Q: What does r²SCAN + spin-orbit coupling give for p-type carriers in Sn3Sr5 in I4/mcm, tetragonal (remark: The undoped crystal's own electrons and holes change the coefficient by 10 μV/K or more up to 10²¹ per cm³ at 300 K, up to 10²¹ at 600 K and up to 10²¹ at 900 K, and the second set's often at heavier doping and lower temperature too. Those values, of which some even have their sign reversed, hang on the overlap, and on giving electrons and holes the same relaxation time. r2SCAN can close a real gap. HSE06 gives these bands no gap)?
A: The Seebeck coefficient at 300 K (doping 1e+19 per cm³) is -7 μV/K.

Task: estimate the HSE06 + spin-orbit coupling result for p-type carriers in Ni2BaS4 in P2_1/m, monoclinic.
Answer: Seebeck coefficient at 300 K (doping 1e+18 per cm³) 617 μV/K, Seebeck coefficient at 300 K (doping 1e+19 per cm³) 419 μV/K, Seebeck coefficient at 300 K (doping 1e+20 per cm³) 226 μV/K and Seebeck coefficient at 300 K (doping 1e+21 per cm³) 77 μV/K

Q: What does HSE06 + spin-orbit coupling give for p-type carriers in PdMg6O8 in Fm-3m, cubic (remark: The holes are so heavy that they may hop rather than move in bands, which the calculation assumes)?
A: The Seebeck coefficient at 300 K (doping 1e+18 per cm³) is 809 μV/K, the Seebeck coefficient at 300 K (doping 1e+19 per cm³) is 610 μV/K, the Seebeck coefficient at 300 K (doping 1e+20 per cm³) is 412 μV/K and the Seebeck coefficient at 300 K (doping 1e+21 per cm³) is 216 μV/K.

Q: What does r²SCAN + spin-orbit coupling give for holes in BaPdAs2 in Cmcm (remark: The undoped crystal's own electrons and holes change the coefficient by 10 μV/K or more up to 10²¹ per cm³ at 300 K, up to 10²¹ at 600 K and up to 10²¹ at 900 K, and the second set's often at heavier doping and lower temperature too. Those values, of which some even have their sign reversed, hang on the overlap, and on giving electrons and holes the same relaxation time. r2SCAN can close a real gap)?
A: The Seebeck coefficient at 300 K (doping 1e+18 per cm³) is 4 μV/K, the Seebeck coefficient at 300 K (doping 1e+19 per cm³) is 4 μV/K and the Seebeck coefficient at 300 K (doping 1e+20 per cm³) is 4 μV/K.

Task: estimate the HSE06 + spin-orbit coupling result for electrons in Ca3(BO3)P in P63/mmc.
Answer: Seebeck coefficient at 300 K (doping 1e+18 per cm³) -356 μV/K, Seebeck coefficient at 300 K (doping 1e+19 per cm³) -175 μV/K, Seebeck coefficient at 300 K (doping 1e+20 per cm³) -102 μV/K and Seebeck coefficient at 300 K (doping 1e+21 per cm³) -61 μV/K

Task: estimate the HSE06 + spin-orbit coupling result for p-type carriers in Bi2Te2Se in P2_1/m, monoclinic.
Answer: Seebeck coefficient at 300 K (doping 1e+18 per cm³) 1 μV/K

Task: estimate the HSE06 + spin-orbit coupling result for electrons in La3Ge3Cl2 in C2/m.
Answer: Seebeck coefficient at 300 K (doping 1e+18 per cm³) -7 μV/K, Seebeck coefficient at 300 K (doping 1e+19 per cm³) -7 μV/K and Seebeck coefficient at 300 K (doping 1e+20 per cm³) -7 μV/K

Task: estimate the HSE06 + spin-orbit coupling result for p-type carriers in Ca2Ba2P2O in I4/mmm, tetragonal.
Answer: Seebeck coefficient at 300 K (doping 1e+21 per cm³) 25 μV/K

Q: What does HSE06 + spin-orbit coupling give for holes in Ba3SiO in Imma?
A: The Seebeck coefficient at 300 K (doping 1e+18 per cm³) is 357 μV/K, the Seebeck coefficient at 300 K (doping 1e+19 per cm³) is 179 μV/K, the Seebeck coefficient at 300 K (doping 1e+20 per cm³) is 84 μV/K and the Seebeck coefficient at 300 K (doping 1e+21 per cm³) is 44 μV/K.

Q: What does HSE06 + spin-orbit coupling give for p-type carriers in InCaBr3 in Cmcm, orthorhombic?
A: The Seebeck coefficient at 300 K (doping 1e+21 per cm³) is 57 μV/K.

Q: What does HSE06 + spin-orbit coupling give for conduction electrons in In4IrBa in Pmma, orthorhombic?
A: The Seebeck coefficient at 300 K (doping 1e+18 per cm³) is 4 μV/K, the Seebeck coefficient at 300 K (doping 1e+19 per cm³) is 4 μV/K, the Seebeck coefficient at 300 K (doping 1e+20 per cm³) is 4 μV/K and the Seebeck coefficient at 300 K (doping 1e+21 per cm³) is 3 μV/K.

Q: What does HSE06 + spin-orbit coupling give for holes in NaNiIO6 in P312 (remark: The holes are so heavy that they may hop rather than move in bands, which the calculation assumes)?
A: The Seebeck coefficient at 300 K (doping 1e+18 per cm³) is 795 μV/K, the Seebeck coefficient at 300 K (doping 1e+19 per cm³) is 596 μV/K, the Seebeck coefficient at 300 K (doping 1e+20 per cm³) is 400 μV/K and the Seebeck coefficient at 300 K (doping 1e+21 per cm³) is 213 μV/K.